First-principles data

Ag [Fm-3m], (001) surface, 6.1 Å film
functional: vdW-DF
density of states within about 0.2 eV of the Fermi level: 0.380 states/eV per atom

orthorhombic Pt10In2AsP [Pmmm], Ga-on-Pt substitution (site 5 of 5), 5% Ga doping
functional: LDA
lattice constant a: 3.942 Å
lattice constant b: 7.008 Å
lattice constant c: 7.967 Å
mean distance from the doped site to its 12 nearest neighbours: 2.823 Å
change in volume per atom: 0.462 %

WMo2S6 [Cm], sheet, 2 layers
functional: LDA
remark: doubtful
electron affinity: 4.36 eV

rutile tin dioxide [P42/mnm]
functional: HSE06@PBE
calculated widest gap near the Fermi level: 2.426 eV
calculated gap between filled and empty levels: 2.426 eV
experimental value: band gap = 3.7 eV (rutile)

CoAgAl2 [P4/mmm], Cu substituting for Ag, under -3% of biaxial strain in the (001) plane (on the ordered crystal's own axes), 1 in 8
functional: GGA-PBEsol
lattice constant a: 2.764 Å
lattice constant c: 6.956 Å
mean distance from the doped site to its 12 nearest neighbours: 2.765 Å
change in volume per atom: -1.205 %

monoclinic Sn2Ge3SeTe4 (010) surface [Cm], 8.5 Å thick layer
functional: r²SCAN
remark: doubtful: the k-mesh, or the interpolation on it, may be too coarse
calculated smallest direct gap: 0.671 eV

tetragonal YSc2InN4 (100) surface [I-4m2], 4.6 Å thick layer
functional: PW91
electron affinity: 2.28 eV

CuAu-ordered InGaP2 [P-4m2]
functional: r²SCAN
volume: 22.9 Å³ per atom

rhombohedral RuNi2AgAl4 [R-3m], Si-on-Al substitution (next to 1 Ag, 6 Al, 4 Ni and 3 Ru), 25% Si doping
functional: GGA-PBE
density of states within about 0.4 eV of the Fermi level: 0.357 states/eV per atom

TaC, (001) film, about 9 Å thick, with Nb for the outermost Ta
functional: GGA-PBE
density of states within about 0.2 eV of the Fermi level: 0.411 states/eV per atom

thortveitite-type zinc pyrovanadate
functional: HSEsol
calculated band gap: 3.28 eV

trigonal WPtS3Te [P3m1], neutral interstitial Pt, simulation box of 24 atoms
functional: PBE+rVV10L
density of states within about 0.4 eV of the Fermi level: 0.416 states/eV per atom